Calculated properties

r²SCAN on HSE06 geometries gives Mg_{C}–Si_{C} in cubic diamond (C) (charge +1, spin 1/2, about Cs symmetry, nucleus: C with 3 C at 1.47 to 1.62 Å and 1 Mg at 1.85 Å, with the most spin) (remark: probably depends on the cell's size; in a test radical the isotropic part was over 25% off the all-electron value) an isotropic ¹³C hyperfine coupling constant of 46.1 MHz and a ¹³C anisotropic hyperfine parameter b (A∥ = a + 2b) of 24.8 MHz. DFT (r2SCAN) gives one additional H atom incorporated in an amorphous Ru70Ta30 matrix (in one cell, at the most stable site, with nearby atoms Ru 1.79, Ru 1.88, Ta 2.11, Ta 2.24 Å away) (remark: a learned potential made the glass) a lowest of the three H vibrational frequencies with host atoms fixed of 814 cm⁻¹, a median of the three hydrogen vibration frequencies in the frozen-host approximation of 968 cm⁻¹ and a highest of the three H vibrational frequencies with host atoms fixed of 1128 cm⁻¹. r²SCAN+rVV10 on rescaled rev-vdW-DF2 geometries predicts that Ti_Zr in ZrSi2(021) (Si-terminated, site depth 4.3 Å) (in the c < a < b setting) (remark: the same calculation in rev-vdW-DF2 missed its lab check on pure metals) has a substitutional formation energy E_form (Ti supplied by solid titanium, Zr removed to solid zirconium) of 0.66 eV and an energy of segregation from the corresponding site 4.6 Å deep to this site (negative if favorable) of 0.07 eV. rev-vdW-DF2 predicts that the band of the rock of CH3 bonded to C (mixed with the twist of CH2 bonded to C and two Rh; the 3rd highest in wavenumber of 3 such; one mode per cell) at the reacting site before the step Et* + H* → C2H6 (earlier: C2H6 dissociates at a bond to H) on clean Rh(111) (1.0 nm² per periodic cell) (remark: not checked against measurements) has an infrared band strength per cell for out-of-plane polarisation of 0.0 km/mol. RPBE-D3//r²SCAN+rVV10 predicts that BCl3 adsorbed on bare monoclinic WO3(001) (coverage 0.92 per nm², intact) (remark: not checked against measurements) has an adsorption energy E_ads (negative = exothermic) of -0.40 eV. r²SCAN on HSE06 geometries predicts that Va_{O}–Va_{O} in rutile GeO2 in P4_2/mnm, no. 136 (charge +1, spin 1/2, about C2h symmetry, nucleus: O with 3 Ge at 1.86 to 1.87 Å, 1.86 Å from the atom with the most spin, mean of 2 alike) has a nuclear quadrupole coupling constant of ¹⁷O of 7.62 MHz and a net spin within the atom's Voronoi cell of 0.044 electrons. RPBE ΔSCF on r²SCAN+rVV10 geometries predicts that a surface Al atom (bonded to 9 Al, and to Si of the adsorbate; 0.1 Å above the adsorbate-free surface's top heavy atom) beside intact adsorbed Si2Cl6 on clean Al(111) (at a coverage of 0.91/nm²) (remark: its lab check passed, but had no case like this; partly dissociated, with a bond stretched by over 18%; at best metastable, as a reacted form is lower) has an EB(Al 2p3/2) (EF = 0, calibrated to one experimental line) of 72.58 eV and an Al 2p3/2 chemical shift referenced to the substrate's own Al 2p3/2 line of -0.06 eV. DFT (r2SCAN) predicts that a Zn atom (bonded to 4 O; 3.14 Å from the defect) at interstitial H (charge -1; as a hydroxyl; nearest metals Zn at 2.4 Å, Zn at 2.5 Å, Zn at 2.6 Å, Zn at 2.6 Å and Zn at 2.8 Å) in amorphous gallium-zinc oxide (1:5 Ga:Zn) (remark: such values missed their lab check; a learned potential made the glass; it may ionize in a larger cell; metals trap two of the electrons, and in HSE06 such forms are almost never as stable as charge +1; includes a lasting rearrangement of the glass; the sign means little, as η is near 1) has a ⁶⁷Zn quadrupole coupling C_Q (eQV_zz/h) of -15.3 MHz and a η (EFG) of 0.99.